{"formula": "protonolysis reaction MoF6 + CH3CH(CH3)OH → Mo(CH3CH(CH3)O)F5 + HF in the gas phase", "xc": "ωB97X-D3(BJ)", "length of the newly formed Mo–O bond in the first product [angstrom]": 1.78, "Mayer bond order between the newly bonded Mo and O atoms in the first product": 1.19, "first product's Hirshfeld charge on molybdenum [e]": 1.08, "length of the newly formed H–F bond in the second product [angstrom]": 0.93, "BO_Mayer(H–F) of the new bond in product 2": 0.97}
{"formula": "polar orthorhombic (Pca21) ZrO2", "case": "clamped to the polar phase's (111) plane at +2% biaxial strain, in its own lowest orientation", "xc": "LDA", "remark": "not checked against measurements", "shortest axis of the pseudocubic unit cell [angstrom]": 5.056, "intermediate pseudocubic lattice parameter [angstrom]": 5.062, "longest pseudocubic lattice parameter [angstrom]": 5.259}
{"formula": "HCN* dissociation to CH* + N* at the (0001) surface of ruthenium", "xc": "RPBE//rev-vdW-DF2", "remark": "not checked against measurements", "reaction energy for separately adsorbed reactants and products [eV]": -1.07}
{"formula": "Ru(EtCp)2 adsorbed on W(110), with half a layer of O in threefold hollows (2×1)", "case": "coverage 0.88 per nm², intact", "xc": "r²SCAN+rVV10", "nearest nonbonded approach of adsorbate C to surface W [angstrom]": 3.13, "maximum adsorption-induced Ru–C bond length change [angstrom]": 0.018, "largest change in C–C bond distance upon adsorption [angstrom]": 0.017}
{"formula": "2,2,6,6-tetramethyl-3,5-heptanedione (enol) adsorbed on dried amorphous SiO2, with strained, exposed Si and 1.4 free OH per nm²", "case": "molecular adsorption, coverage 0.34 nm⁻²", "xc": "HSE06-D3//r²SCAN+rVV10", "remark": "the same calculation in r2SCAN+rVV10 missed its lab check; one small patch, and a learned potential made the glass; the surface is metastable, as it has a lower form", "electronic adsorption energy ΔE_ads, exothermic negative [eV]": -1.96}
{"formula": "H-covered Si(001)-2×1 with one C atom in place of the first atom's dimer partner", "case": "reaction H* + H* → H2(g) (recombinative desorption) at neighbouring atoms of two dimers in one row (Si-H and Si-H), A = 2.36 nm² per surface cell", "xc": "RPBE//r²SCAN+rVV10", "remark": "not checked against measurements", "reaction energy with products at infinite separation [eV]": 2.15, "surface reaction energy excluding product desorption [eV]": 2.17, "energy required to desorb the gaseous product [eV]": -0.02}
{"formula": "reaction Cu(iPr-amd)* → Cu* + iPr-amd* on Cu(111)", "case": "iPr-amd: N,N'-diisopropylacetamidinate", "xc": "r²SCAN+rVV10//rev-vdW-DF2", "remark": "the same calculation in rev-vdW-DF2 missed its lab check", "E_a from the adsorbed reactant [eV]": 0.37, "E_TS − E(gas-phase reactant) [eV]": -3.20}
{"formula": "amorphous In-Zn oxide (In:Zn = 1:5)", "case": "O vacancy (charge +1; the missing O was bonded to 4 Zn; nearest metals Zn at 1.8 Å, Zn at 2.1 Å, Zn at 2.3 Å, Zn at 2.6 Å and Zn at 3.6 Å)", "xc": "HSE06", "remark": "not checked against measurements; a learned potential made the glass; it may ionize in a larger cell", "energy measured from the midpoint of the two neighbouring charge states' energies (never thermodynamically stable if positive) [eV]": 0.96}
{"formula": "CF3COOH on the 2×1 reconstructed Si(100) surface terminated by one Cl per dimer atom", "case": "coverage 0.85 per nm², reacted: 1 of its O on 1 Si, 1 of its C on 1 Si, inserted into a surface bond, and in the surface 1 Si-Si bond opened", "xc": "ωB97M-V//r²SCAN+rVV10", "remark": "not checked against measurements; other products may be lower", "ΔE_ads, reactive, from the gas phase (exothermic < 0) [eV]": -0.75}
{"formula": "reaction Ir(EtCp)* + O* → Ir(cyclo[C(CHCH3)CHCHCHCH])* + OH* on Ir(111)", "xc": "rev-vdW-DF2", "carbon-hydrogen distance in the activated complex (bond being broken) [angstrom]": 1.58, "transition-state H–O distance for the bond being formed [angstrom]": 1.09, "magnitude of the TS imaginary frequency with the slab atoms held fixed [1/cm]": 476, "net atomic Bader charges summed over the adsorbate in the transition state [e]": -0.30, "ZPE correction to the forward barrier [eV]": -0.16}
{"formula": "cobalt adatom on a free-standing trigonal-prismatic (2H) MoTe2 monolayer", "xc": "HSE06", "remark": "a charge is only barely stable", "highest stable charge state [e]": 1, "most negative thermodynamically stable charge [e]": -1}
{"formula": "protonolysis reaction WF6 + (CH3)3CNH2 → W((CH3)3CNH)F5 + HF in the gas phase", "xc": "ωB97M-V//ωB97X-D3(BJ)", "remark": "this method missed its lab check on activation energies", "ΔH‡ (298 K, singlet path, vs. separated reactants) [kJ/mol]": 89.9}
{"formula": "bare NiAl(110)", "case": "F atom (bonded to Al of the surface; one of 2 alike) of reacted SF6 (split into F3S (on Ni) and 3 × F (on Al)), coverage 1.08 per nm²", "xc": "r²SCAN on r²SCAN+rVV10 geometries", "remark": "other products may be lower", "atoms-in-molecules (AIM) charge on F in the ground state [e]": -0.87, "F Bader charge (core-hole state, incl. hole charge) [e]": -0.08, "increase in the adsorbate's Bader electron population with the core hole (an overestimate of the charge transfer)": 0.40, "spread of initial-state F 1s binding-energy shifts over like sites (maximum minus minimum) [eV]": 0.14}
{"formula": "gaseous RuCp(SiH3)(CO)2", "case": "name: dicarbonyl(cyclopentadienyl)(silyl)ruthenium", "xc": "ωB97X-D3(BJ)", "charge on the Ru atom from Hirshfeld population analysis (HPA) [e]": 0.25, "Cp ligand charge (Hirshfeld) [e]": 0.03, "Hirshfeld charge of the silyl group [e]": -0.17, "q_Hirshfeld per CO ligand [e]": -0.06}
{"formula": "a-InGaZnO (In:Ga:Zn = 3:2:1) with one O atom replaced by N", "case": "O site coordinated by one Ga (1.88 Å), one Zn (1.98 Å) and two In (2.36, 2.58 Å) in the pristine host", "xc": "HSE06", "remark": "a learned potential made the glass; not checked against measurements, and a related check on crystals missed; a single hole may be bound too weakly; one site in one model", "defect correlation energy U_eff [eV]": -0.25}
{"formula": "amorphous TiO2", "case": "reaction Ti-O + H2 → Ti-H + H-O of one molecule with one Ti-O bond, at one 1.83 Å bond picked for a low transition state, with the attacked Ti bonded to 6 O, and the leaving O to 2 Ti at an angle of 146° to the bond", "xc": "PBE0-D3(BJ) on r²SCAN+rVV10 geometries", "remark": "a learned potential made the glass; reducing the cations instead may be far more favourable; the attacked bond doesn't fully break", "computed band gap E_g of the simulation cell (Γ point, product) [eV]": 4.39}
{"formula": "isolated system of one neutral hydrogen atom and one neutral arsenic atom", "case": "lowest electronic state found, head-on collision, vs. center-of-mass energy", "xc": "scalar-relativistic PBE0", "remark": "not checked against measurements", "minimum internuclear distance at a collision energy of 1000 eV [angstrom]": 0.1667, "minimum internuclear distance at a collision energy of 3000 eV [angstrom]": 0.0858}
{"formula": "gaseous FeOCl", "case": "name: chlorooxoiron", "xc": "PBE0-D3(BJ)//ωB97X-D3(BJ)", "remark": "the quartet is spin-contaminated, so the true gap may differ much; a ground state's spin is unsure", "electronic energy of the quartet relative to the sextet [eV]": 0.31}
{"formula": "substitutional H at the O site in an amorphous SiO2 stack between TiN(001) electrodes with 1.7 extra O/nm²", "case": "2.0 Å from the outermost atomic plane of the electrode at interface 1, coordinated by 2 Si and 1 Ti, 8.6×10¹³ cm⁻²", "xc": "r²SCAN", "remark": "one site in one model; not checked against measurements", "formation energy at the Fermi energy of the electrode, using H2 and O2 molecules as chemical potential references [eV]": 5.23}
{"formula": "the Σ17 (530)[001] symmetric tilt grain boundary in fcc Al", "xc": "r²SCAN", "remark": "not checked against measurements", "work of separation from the relaxed surface energies of the pristine crystal [J/m2]": 1.69, "bulk W_sep on the GB planes [J/m2]": 2.31}
{"formula": "the gas-phase dissociation AlCp⁺ → Al + Cp⁺", "xc": "ωB97M-V//ωB97X-D3(BJ)", "remark": "not checked against measurements", "dissociation energy D_0 [eV]": 4.73}
{"formula": "cubic SiC (3C, F-43m) with 6.25% of the carbon atoms replaced by arsenic (3.0×10²¹ cm⁻³)", "case": "periodic dopants in the neutral charge state, lattice vectors of the r2SCAN-relaxed undoped host", "xc": "r²SCAN", "remark": "not checked against measurements", "change in Fermi level penetration into the conduction band caused by the spin–orbit interaction (undoped host, rigid-band model, matched electron concentration) [eV]": 0.000}
{"formula": "Al2O3 in non-crystalline form", "case": "one N2 molecule, most favorable site in one cell, center to nearest glass atom 2.38 Å before insertion, shortest contact after insertion 2.24 Å for N–Al", "xc": "rev-vdW-DF2 on r²SCAN+rVV10 geometries", "remark": "not checked against measurements; a learned potential made the glass; for the intact gas, which may also react with the glass", "solution energy (relative to the free gas, negative if bound) [eV]": 0.70}
{"formula": "antipolar Pbca phase of ZrO2 with Sr substituted on 3.12% of the cation sites and 1.56% of the O sites vacant for charge compensation", "case": "lattice-matched to the polar phase's (111) plane under +2% biaxial strain, own minimum-energy orientation, cation disorder from a single Zr31SrO63 SQS", "xc": "r²SCAN", "remark": "not checked against measurements", "shortest axis of the pseudocubic unit cell [angstrom]": 5.114, "intermediate pseudocubic lattice parameter [angstrom]": 5.160, "longest pseudocubic lattice parameter [angstrom]": 5.331}
{"formula": "O interstitial in amorphous In-Zn-O (In:Zn = 5:1)", "case": "charge -2, as an oxide ion, with O bonded to In at 2.06 Å, In at 2.10 Å, In at 2.18 Å, Zn at 2.48 Å", "xc": "r²SCAN", "remark": "a learned potential made the glass", "wavenumber of the highest harmonic normal mode of the defect in a frozen host [1/cm]": 622, "Bader effective charge of that O [e]": -1.29}
{"formula": "non-crystalline HfO2 with 6.7 surface OH groups per square nanometer", "case": "reaction O-H* + hexyne → O-(hexyne·H)* (hexyne = 3-hexyne), 1.19 nm² surface unit cell, gas-phase pressure of 10 Pa", "xc": "transition-state theory on r²SCAN+rVV10", "remark": "this method missed its lab check on sticking probabilities; a lower path may exist; one patch of a glass that a learned potential made", "log10(r_net / s⁻¹) per site at 150 °C, competing reactions neglected": -11.7, "log10(r_net / s⁻¹) per site at 250 °C, competing reactions neglected": -9.9, "log10(r_net / s⁻¹) per site at 350 °C, competing reactions neglected": -8.6, "log10(r_net / s⁻¹) per site at 450 °C, competing reactions neglected": -7.7}
{"formula": "wet-etch step in which aqueous OH⁻ breaks the Sn-O bond of the SnO2 cluster model Sn(OH)3-OSn(OH)3", "case": "no further explicit waters, etchant at 1 mol/L, hydrolysis", "xc": "ωB97M-V/SMD//B3LYP-D4", "remark": "this method missed its lab check; the metal has fewer neighbors than in many solids, so may react far more easily than its film; the metal may hold too few waters; with so few waters the separated reactants lie too high, so the etchant seems too reactive; ωB97M-V's barriers on metals are below measured ones; forms with a further bridge, which can be much lower, were left out", "activation free energy at 25 °C (largest rise from the reactants or any earlier minimum) [kJ/mol]": 98.9, "base-10 logarithm of the per-bond Eyring rate in s⁻¹ at 25 °C and an etchant concentration of 1 mol L⁻¹": -4.5}
{"formula": "SiH2 on the (0001) surface of cobalt", "xc": "r²SCAN+rVV10//rev-vdW-DF2", "remark": "the same calculation in rev-vdW-DF2 missed its lab check", "E_form using SiH4 gas and H2 gas as references [eV]": -1.19}
{"formula": "shorted MIM capacitor with a wurtzite ZnO(0001) dielectric and Rh(111) electrodes", "case": "film thickness 8 cation planes, face-centered cubic rhodium strained in-plane to match the film, atomically sharp interfaces, single-domain state", "xc": "r²SCAN+rVV10", "remark": "not checked against measurements", "min. principal electrode strain for lattice matching to the film (tensile > 0) [%]": 4.1, "higher principal epitaxial strain of the electrode on the film (tensile positive) [%]": 4.1}
{"formula": "reaction Nb(N(CH3)2)2* → Nb(N(CH3)2)* + N(CH3)2* on Si-terminated NbSi2(10-12)", "xc": "optB88-vdW//rev-vdW-DF2", "remark": "this method puts whole depositions too far uphill", "reaction energy for separately adsorbed reactants and products [eV]": -0.18}
{"formula": "BaGe3Rh", "sg": "#107", "case": "r2SCAN-relaxed structure", "xc": "LAK + Boltzmann transport with a constant relaxation time", "remark": "the same calculation in r2SCAN missed its lab check on Hall coefficients for a constant mean free path; a component's sign depends on the scattering that is assumed", "ordinary R_H (B ∥ a, B → 0, 295 K) [×10⁻¹⁰ m³/C]": 2.25, "R_H (ordinary, B → 0, B ∥ c, T = 295 K, negative if electron-like) [×10⁻¹⁰ m³/C]": 2.88, "ordinary ⟨R_H⟩ (295 K, B → 0, orientation average) [×10⁻¹⁰ m³/C]": 2.46}
{"formula": "Cu3Mg2Si", "sg": "#194", "xc": "r²SCAN", "remark": "not checked against measurements", "fraction of the Fermi surface area on open sheets [%]": 71, "closed electron pocket share of the Fermi surface area [%]": 21, "closed hole pockets, proportion of FS area [%]": 9}